compound & symmetry & functional & effective mass of electrons [m_e] \\
\hline
Rb4OBrI & I4mm & optB88-vdW & 0.33 \\